Calculated properties

Q: What does PBEsol on rescaled r2SCAN geometries give for (10-10) cleavage through a layer of substitutional Mg on Al sites in AlN in P6_3mc (wurtzite-type, 1 Mg per 4 planar primitive cells (1.62 at./nm²), electrically neutral cell, fracture through the 1.79 Å gap between atomic planes, Al and N in the outermost layer of each face) (remark: not checked against measurements; may depend on the slab's thickness)?
A: The change in relaxed work of separation per Mg atom (bulk-to-surface segregation energy, negative if embrittling) is -1.60 eV, the relative change in relaxed cleavage energy compared with the pristine crystal is -8.8 % and the ideal work of separation to form two relaxed surfaces is 4.28 J/m2.